When an O atom (bonded to 2 Ga and 1 Zn; 3.14 Å from the defect) at interstitial H (charge -1; as a hydroxyl; nearest metals Zn at 2.6 Å, Zn at 2.6 Å, In at 2.7 Å, Ga at 2.8 Å and Ga at 3.1 Å) in low-density amorphous InGaZnO₄ (4.75 g/cm³) is calculated with LAK on r²SCAN geometries (remark: such values missed their lab check; a learned potential made the glass; metals trap two of the electrons, and in HSE06 such forms are almost never as stable as charge +1), the quadrupole coupling C_Q of ¹⁷O is -4.08 MHz.
When gaseous MeCp (name: methylcyclopentadienyl radical) is calculated with ωB97M-V//ωB97X-D3(BJ) (remark: a ground state's spin is unsure; spin-contaminated), the change in the cation's energy on relaxing from the neutral's geometry is 0.01 eV.
We ran HSE06 on a Ta_Hf center in monoclinic hafnium dioxide [P2₁/c] (charge -1, spin 1, about C1 symmetry, nucleus: O with 2 Hf at 2.00 to 2.07 Å and 1 Ta at 2.11 Å, 2.11 Å from the atom with the most spin) and found that its net p spin on the atom (in its PAW sphere) is 0.009 electrons.
When an Y_Al-V_Al pair in w-aluminium nitride (total magnetic moment 2 μB for q = +1 and 3 μB for q = 0, metastable configuration at q = 0) is calculated with HISS (remark: the same atoms are lower as another defect; a lower electronic state was found; from an extrapolated curve; such barriers missed their lab check, and real ones can be far lower), the classical capture barrier from the configuration-coordinate curves (hole capture at charge 0) is 1.50 eV.
When Ni₄P₂Zr [P4₂/mnm] is calculated with r²SCAN, the lattice constant a is 6.895 Å and the lattice constant c is 3.546 Å.
We ran scalar-relativistic r²SCAN on an isolated neutral C–Tc atom pair (lowest state found, E(AB) − E(A) − E(B)) (remark: not checked against measurements; r2SCAN's free Tc atom has a configuration that isn't the lowest in CCSD(T)) and found that its interaction energy (1.3 Å apart) is -1.133 eV and its interaction energy (1.4 Å apart) is -4.082 eV.
We ran CCSD(T)//ωB97X-D3(BJ) on electron ionization of gaseous AsH(NH₂) with neutral loss of AsH to leave NH₂⁺ and 2 free electrons (remark: not checked against measurements) and found that its thermochemical threshold energy at 0 K is 13.81 eV.
We ran PBEsol on B on Si's site next to a vacancy of Si in diamond cubic Si [Fd-3m] (in the lowest form on its migration path) (remark: a rival form or path lies close; the same calculation in r2SCAN missed its lab check) and found that its lowest principal value of the elastic dipole (positive if it expands the crystal) (charge -1, Fermi level at the valence band top) is -17.7 eV, its middle principal value of the elastic dipole (positive if it expands the crystal) (charge -1, Fermi level at the valence band top) is -17.7 eV and its highest principal value of the elastic dipole (positive if it expands the crystal) (charge -1, Fermi level at the valence band top) is -10.8 eV.
When Hf₀.₅Zr₀.₅O₂, tetragonal, S.G. P42/nmc, 12.5% of cation sites occupied by Ce (lattice-matched to the polar phase's (111) plane under +2% biaxial strain, own minimum-energy orientation, cation disorder from a single Hf₁₄Zr₁₄Ce₄O₆₄ SQS) is calculated with r²SCAN+rVV10 (remark: the tetragonal cell is distorted, and is tetragonal only on average), the volume per cation site is 34.78 Å³ and the mean in-plane stress (positive if tensile) is 2.5 GPa.
When a surface Ru atom (bonded to 9 Ru, and to O and C of the adsorbate; level with the adsorbate-free surface's top heavy atom) beside reacted W(CO)6 (split into C5O5W (on Ru) and CO (on Ru)) on Ru(0001) (clean surface) (areal coverage of 0.99 per square nanometer) is calculated with PBEsol ΔSCF on r²SCAN+rVV10 geometries (remark: its lab check passed, but had no case like this; other products may be lower), the core-level Ru 3d5/2 binding energy (from the Fermi level, calibrated to one measured line) is 279.89 eV and the core-level Ru 3d5/2 binding-energy shift (relative to the substrate's own line) is -0.11 eV.
We ran r²SCAN-D4//ωB97X-D3(BJ) on the product complex of the gas-phase ligand exchange Pt(MeCp)(CH3)3 + AlH3 → PtH(CH3)3 + AlH2(MeCp) (singlet) (remark: not checked against measurements) and found that its enthalpy at 298 K relative to the separated reactants is -155.6 kJ/mol.
We ran ωB97M-V//ωB97X-D3(BJ) on the gas-phase dissociation Zr(NH2)(NMe2)⁻ → Zr(NH2) + NMe2⁻ (remark: not checked against measurements; a ground state's spin is unsure) and found that its dissociation energy at 0 K is 3.70 eV.
We ran ωB97M-V//ωB97X-D3(BJ) on the gas-phase dissociation AsOF3 → AsOF2 + F (remark: not checked against measurements; unsure, as CCSD(T) disagrees) and found that its bond dissociation energy at 0 K is 4.25 eV.
We ran PBEsol ΔSCF on r²SCAN+rVV10 geometries on an F atom (bonded to 2 Mo of the surface; one of 2 alike) of reacted SF6 (split into F3S (on O) and 3 × F (on Mo)) on Mo(110) slab with a p(2×1) array of O adatoms in threefold-coordinated hollows (½ monolayer) (areal coverage of 0.89 per square nanometer) (remark: its lab check passed, but had no case like this; other products may be lower) and found that its core-level F 1s binding energy (from the Fermi level, calibrated to one measured line) is 684.10 eV.
When gaseous InMe(nBu) (name: butyl(methyl)indium) is calculated with ωB97X-D3(BJ), the shortest In-C distance (center to ligand) is 2.187 Å, the longest In-C distance (center to ligand) is 2.198 Å and the C-In-C angle is 118 degrees.
When the band of the Ge-H stretch of GeH bonded to three Ge (one mode per cell) at the reacting site before the step AsH3(g) + H* → AsH2* + H2(g) (at a surface Ge atom) on hydrogen-terminated Ge(111) surface (1.2 nm² surface cell) is calculated with PBEsol (remark: not checked against measurements), the infrared intensity (per cell, field normal to the surface) is 22 km/mol.
We ran LDA on B-doped wurtzite GaN with B on 8.33% of cation sites ((0001) film, -3% epitaxial strain, one Ga₄₄B₄N₄₈ SQS supercell) (remark: not checked against measurements) and found that its static permittivity perpendicular to c (at fixed strain) is 9.10 and its static permittivity along c (at fixed strain) is 10.73.
When ZrP2 [Pnma] is calculated with RPBE//rev-vdW-DF2 (remark: not checked against measurements), the formation energy (from solid Zr and black phosphorus) is -0.98 eV per atom.
We ran HSE06 on a Ru_Ti center in macedonite (lead titanium oxide) (atoms exchanged with reservoirs of the pure elements) (remark: a hybrid suits this metal reservoir poorly; not checked against measurements) and found that its formation energy with Fermi level in mid gap is 7.29 eV, its most stable charge with Fermi level in mid gap is 0.00 e, its formation energy with Fermi level at valence band top (charge +1) is 6.18 eV, its formation energy with Fermi level at valence band top (charge 0) is 7.29 eV, its formation energy with Fermi level at valence band top (charge -1) is 9.25 eV and its formation energy with Fermi level at valence band top (charge -2) is 11.55 eV.
We ran LDA on t-phase (P42/nmc) ZrO₂ with La and Ga dopants on 6.25% and 6.25% of the cation sites and compensating vacancies on 3.12% of the O sublattice (fully relaxed Zr₂₈La₂Ga₂O₆₂ supercell, one special quasi-random structure) (remark: not checked against measurements) and found that its calculated band gap (counting any defect levels) is 3.94 eV.
When the etch step (*O)Si(OH)3 + H2O(g) → *OH + Si(OH)4(g) (H2O breaking the last Si-O back bond; once the site has reacted with 1 H2O) on hydroxylated α-quartz SiO₂(0001) (9.7 geminal silanols/nm²) (cell area 1.44 nm²) is calculated with r²SCAN+rVV10, the highest occupied level of the slab (before the step, relative to vacuum) is -7.95 eV, the lowest unoccupied level of the slab (before the step, relative to vacuum) is -1.64 eV, the highest occupied level of the slab (after the step, with any gaseous product gone, relative to vacuum) is -7.82 eV and the lowest unoccupied level of the slab (after the step, with any gaseous product gone, relative to vacuum) is -1.67 eV.
We ran ωB97X-D3(BJ) on the encounter complex for gas-phase formation of Ti(N(CH₃)₂)Br₃ and SiH₃Br from TiBr₄ and SiH₃N(CH₃)₂ by ligand exchange (total electron spin 0) and found that its Si-Br distance (bond that the reaction forms) is 3.25 Å and its Si-Br Mayer bond order (bond that the reaction forms) is 0.06.
We ran rev-vdW-DF2//r²SCAN+rVV10 on MoO2Cl2 adsorbed on a full inhibitor layer of ethanol (bound by EtOH → C2H5O* + H*; 5.1 per nm²), less one molecule per cell, on clean C54-TiSi₂(001) (surface cell area 1.57 nm²) (remark: not checked against measurements; the slab has a lower form) and found that its molecular adsorption energy (negative if bound) is -1.58 eV.
We ran r²SCAN+rVV10 on an Al_W center in 2H-tungsten(IV) selenide (remark: this charge state isn't settled) and found that its Bader charge of the Al atom (defect charge -1) is 2.27 e.
When an O atom (neighbours In at 2.07 Å (which has 4 O), In at 2.11 Å (5 O), In at 2.16 Å (6 O); 2.58 Å from the defect) at an O vacancy (charge 0; the missing O was bonded to 3 In; nearest metals In at 1.7 Å, In at 2.1 Å, In at 2.3 Å, In at 3.3 Å and In at 4.0 Å) in amorphous In2O3 is calculated with r²SCAN ΔSCF (remark: not checked against measurements; a learned potential made the glass; the structure isn't a minimum in HSE06; it may ionize in a larger cell), the core-level O 1s binding-energy shift (relative to its element's mean in the defect-free film) is -0.15 eV.
When an O atom (bonded to 1 In and 2 Ga; 3.26 Å from the defect) at interstitial H (charge +1; as a hydroxyl; nearest metals Ga at 2.5 Å, In at 2.7 Å, Ga at 2.8 Å, Zn at 2.8 Å and In at 2.9 Å) in a-InGaZnO (In:Ga:Zn = 2:2:1) is calculated with HSE06 on r²SCAN geometries (remark: such values missed their lab check; a learned potential made the glass), the quadrupole coupling C_Q of ¹⁷O is 4.53 MHz.
When gaseous ClCN (name: cyanogen chloride) is calculated with CCSD(T)//ωB97X-D3(BJ) (remark: not checked against measurements), the anion vertical detachment energy is 3.58 eV.
When MgZn2-type CdCu₂ (no grain boundaries, completely diffuse surface scattering, orientation average) is calculated with r²SCAN + a Boltzmann size-effect model (remark: not checked against measurements; its bulk resistivity comes from a calculation that missed its lab check), the thin-film resistivity at 295 K (5 nm thick) is 16.0 μΩ cm, the thin-film resistivity at 295 K (10 nm thick) is 11.7 μΩ cm, the thin-film resistivity at 295 K (20 nm thick) is 9.31 μΩ cm and the thin-film resistivity at 295 K (50 nm thick) is 7.82 μΩ cm.
We ran ωB97M-V/SMD//B3LYP-D4 on the aqueous reaction Si(NH₂)₂F-NH₂ + OH⁻ (Si–N scission, SiN_x cluster model) (1 M etchant, 3 more waters treated explicitly, associative channel) (remark: this method missed its lab check) and found that its electronic energy of the reactant complex relative to the separated reactants is -34.4 kJ/mol, its electronic energy of the first transition state relative to the separated reactants (Si-O forms and H transfer) is -13.4 kJ/mol, its electronic energy of the first intermediate relative to the separated reactants (adduct) is -85.9 kJ/mol, its electronic energy of the second transition state relative to the separated reactants (H transfer) is -65.0 kJ/mol, its electronic energy of the second intermediate relative to the separated reactants (adduct) is -87.4 kJ/mol and its electronic energy of the third transition state relative to the separated reactants (H transfer) is -76.8 kJ/mol.
We ran PBE0-D3(BJ)//ωB97X-D3(BJ) on the electron-attachment-induced fragmentation of vapor-phase AlF₂Cl into AlFCl⁻ and neutral F (remark: not checked against measurements) and found that its thermochemical threshold energy at 0 K is 4.26 eV.
We ran rev-vdW-DF2//r²SCAN+rVV10 on the reaction Mo(CO)6 → Mo(CO)5* + CO* at a full inhibitor layer of CF3COOH (bound by CF3COOH → C2OF3* + O* + ½ H2; 3.4 per nm²) on bare W(110) slab (surface cell area 1.48 nm²) (remark: not checked against measurements; the inhibitors move aside, over an unknown barrier) and found that its reaction energy (from the separated reactants to the adsorbed products) is -0.16 eV.
We ran r²SCAN-D4/SMD//B3LYP-D4 on Ge-Ge bond cleavage by F⁻ in the germanium cluster model GeH(OH)₂-GeH₃ in water (1 M etchant, 3 more waters treated explicitly, associative channel) (remark: this method missed its lab check) and found that its Gibbs energy of the fourth transition state relative to the separated reactants (H transfer, 25 °C) is 96.3 kJ/mol and its Gibbs energy of the product complex relative to the separated reactants (25 °C) is 21.6 kJ/mol.